{"formula": "TaNbO5", "sg": "P21/m", "case": "(010) surface, 9.6 Å film", "xc": "r2SCAN+D3(BJ)-ATM", "surface energy [J/m²]": 1.0}
{"formula": "tetragonal WSi2", "sg": "I4/mmm", "xc": "GGA-PBE", "density of states within about 0.4 eV of the Fermi level [states/eV per atom]": 0.134}
{"formula": "TaVO5", "sg": "P21/m", "case": "(010) surface, 5.6 Å film", "xc": "CHGNet 0.3.0 (machine-learned potential)", "surface energy [J/m²]": 0.4}
{"formula": "ordered Na0.75Li1.25O", "sg": "P-43m", "xc": "GGA-PBEsol", "volume [Å³ per atom]": 11}
{"formula": "VW2Ge3Si3", "sg": "Cm", "case": "Al substituting for Si (next to 2 Ge, 3 Si, 2 V and 3 W), 1 in 9", "xc": "GGA-PBEsol", "density of states within about 0.4 eV of the Fermi level [states/eV per atom]": 0.323}
{"formula": "Au", "sg": "Im-3m", "case": "(001) surface, 11.6 Å film", "xc": "GGA-PBE", "mean distance to the nearest neighbour [Å]": 2.846, "distance between the film's outermost nuclei [Å]": 9.820, "shortest distance between two atoms [Å]": 2.826}
{"formula": "ordered HgTe0.75Se0.25", "sg": "P-43m", "xc": "GGA-PBE", "formation energy [eV per atom]": -0.2}
{"formula": "ordered In0.25Ga0.25Al0.5N", "sg": "I-4", "case": "(100) surface, 6.8 Å film", "xc": "r²SCAN", "surface energy [J/m²]": 2.9}
{"formula": "MgZnO2", "sg": "P3m1", "case": "(11-20) surface, 9.9 Å film", "xc": "GGA-PBE", "electron affinity [eV]": 3.7}
{"formula": "Ge5C", "sg": "P3m1", "case": "neutral V_C defect, 24-atom cell, Ge-rich", "xc": "GGA-PBEsol", "formation energy [eV]": 0.5}
{"formula": "NbMoSe4", "sg": "P-6m2", "case": "neutral V_Mo defect, 24-atom cell", "xc": "GFN1-xTB (tight binding)", "remark": "doubtful: it relaxed to a cell whose proportions differ from the given one's by over 8%", "density of states within about 0.4 eV of the Fermi level [states/eV per atom]": 0.850}
{"formula": "Pb2SnSeTe2", "sg": "Imm2", "xc": "GGA-PBEsol", "volume [Å³ per atom]": 31}
{"formula": "epsilon-InSe", "case": "sheet, 2 layers", "xc": "PET-OMat-S+D3(BJ) (machine-learned potential)", "cleavage energy [J/m²]": 0.3}
{"formula": "B2NP", "sg": "R3m", "case": "(11-20) surface, 8.6 Å film", "xc": "r²SCAN", "mean distance to the nearest neighbour [Å]": 1.633, "distance between the film's outermost nuclei [Å]": 8.111, "shortest distance between two atoms [Å]": 1.482}
{"formula": "CuCrS2", "sg": "R3m", "case": "Zn_Cr defect, 1 in 7", "xc": "GGA-PBEsol", "lattice constant a [Å]": 3.500, "lattice constant c [Å]": 17.89, "mean distance from the doped site to its 7 nearest neighbours [Å]": 2.567, "change in volume per atom [%]": 0.936}
{"formula": "HfTa2NbC4", "sg": "C2/m", "xc": "r²SCAN", "lattice constant a [Å]": 10.58, "lattice constant b [Å]": 3.186, "lattice constant c [Å]": 5.518}
{"formula": "AlB5N6", "sg": "Cm", "xc": "HSE06@PBE", "calculated widest gap near the Fermi level [eV]": 6.030, "calculated gap between filled and empty levels [eV]": 6.030}
{"formula": "BiSbTe3", "sg": "Cm", "case": "sheet, 2 layers", "xc": "PBE+D3", "electron affinity [eV]": 4.3}
{"formula": "NiCu", "sg": "P-6m2", "case": "Fe substituting for Ni (site 3 of 3), 20% Fe", "xc": "GGA-PBEsol", "remark": "doubtful: the cells may be in different spin or electronic states, so their differences needn't come from the stated change", "density of states within about 0.4 eV of the Fermi level [states/eV per atom]": 0.987, "net spin moment of the cell [μB]": 3.785}
{"formula": "BaHfO2S", "sg": "P4mm", "case": "Fe_Hf defect, 1 in 8", "xc": "r²SCAN", "net spin moment of the cell [μB]": 4, "largest spin moment on one atom [μB]": 3.041}
{"formula": "C49 TiSi2", "sg": "Cmcm", "case": "(001) surface, 5.3 Å film", "xc": "PET-OMat-S (machine-learned potential)", "surface energy [J/m²]": 1.7}
{"formula": "TaW", "sg": "Cmme", "xc": "r²SCAN", "volume [Å³ per atom]": 17}
{"formula": "ordered SnS1.5Te0.5", "sg": "P3m1", "case": "neutral Te_Sn defect (next to 3 S and 3 Te), 24-atom cell", "xc": "LDA", "remark": "doubtful", "density of states within about 0.4 eV of the Fermi level [states/eV per atom]": 0.233}
{"formula": "TiMo", "sg": "Cmmm", "case": "(100) surface, 11.1 Å film", "xc": "GGA-PBE", "mean distance to the nearest neighbour [Å]": 2.624, "distance between the film's outermost nuclei [Å]": 9.411, "shortest distance between two atoms [Å]": 2.571}
{"formula": "TiMoAl4", "sg": "C2/m", "xc": "PET-OMAD-S (machine-learned potential)", "remark": "without LO-TO splitting", "highest zone-center phonon [cm⁻¹]": 419}
{"formula": "Ir2NbVO8", "sg": "Pmmm", "case": "F_O defect (next to 1 Ir and 2 Nb), 1 in 16", "xc": "AM05", "density of states within about 0.4 eV of the Fermi level [states/eV per atom]": 0.435, "spin polarisation near the Fermi level [%]": 26.08, "net spin moment of the cell [μB]": 1.196, "largest spin moment on one atom [μB]": 0.789}
{"formula": "LaPd2Ge2", "sg": "I4/mmm", "case": "neutral V_Pd defect, 25-atom cell", "xc": "GGA-PBE", "density of states within about 0.4 eV of the Fermi level [states/eV per atom]": 0.608}
{"formula": "ordered Hf0.5Ti0.5Ge0.5Si1.5", "sg": "C2", "xc": "r²SCAN", "formation energy [eV per atom]": -0.4}
{"formula": "Mo4Se3Te5", "sg": "Pm", "case": "P substituting for Te (site 2 of 5), 10% P", "xc": "rev-vdW-DF2", "density of states within about 0.4 eV of the Fermi level [states/eV per atom]": 0.363}
{"formula": "ordered Ta0.5Nb0.5C", "sg": "P-6m2", "case": "(11-20) surface, 3.7 Å film", "xc": "r²SCAN", "mean distance to the nearest neighbour [Å]": 2.053, "distance between the film's outermost nuclei [Å]": 2.892, "shortest distance between two atoms [Å]": 2.001}
{"formula": "Co4Cu3", "sg": "P3m1", "case": "Ni_Cu defect (site 5 of 6), 16.7% Ni", "xc": "GGA-PBEsol", "density of states within about 0.4 eV of the Fermi level [states/eV per atom]": 0.864, "spin polarisation near the Fermi level [%]": -51.85, "net spin moment of the cell [μB]": 12.99, "largest spin moment on one atom [μB]": 1.661}
{"formula": "NbW2MoS8", "sg": "P-6m2", "xc": "GFN1-xTB (tight binding)", "density of states within about 0.4 eV of the Fermi level [states/eV per atom]": 0.241}